First-principles data

We ran r2SCAN on HfZr2C3 (P-3m1) and found that its density is 8.53 g/cm³, its energy above competing phases is 3 meV/atom, its cohesive energy is 7.79 eV/atom and its states at Fermi level is 0.13 per eV per atom.